Simulation summary

## Ba2In3Bi2 (space group C2/m)
r²SCAN results
theoretical band gap: 0.00 eV

## Ti3Rh (space group Cmcm), (001) surface, 17.5 Å film
vdW-DF3-opt1 results
theoretical band gap: 0.00 eV

## Ni5SnAs2 (space group Immm)
PBEsol+DMFT results
theoretical band gap: 0.00 eV

## HfCoSi3 (100) surface (space group Cmmm), 7.6-Å-thick slab
HISS results
theoretical band gap: 0.00 eV

## Ta5VMo4 (110) surface (space group P4/mmm), 6.8-Å-thick slab
HSE results
theoretical band gap: 0.00 eV

## CoAuCu4Sn6 (space group P-3m1), (10-10) surface, 10.6 Å film
GGA-PBEsol results
theoretical band gap: 0.00 eV

## SnGe2Se2Te (space group Cmc2_1)
TPSS results
theoretical band gap: 0.79 eV

## UCuSb2 (101) surface (space group P4/nmm), 11.7-Å-thick slab
N12 results
theoretical band gap: 0.00 eV